| Compound | Symmetry | Case | Method | Lattice parameter along the a axis [Å] | Unit-cell parameter c [Å] | Mean dopant–neighbour distance over the 8 closest atoms [Å] | Change in average atomic volume [%] |
|---|---|---|---|---|---|---|---|
| tetragonal TiMoAg2Al4 | P4/mmm | Ta_Mo, sublattice concentration 1/4 | GGA-PBEsol | 4.471 | 6.271 | 2.735 | 0.882 |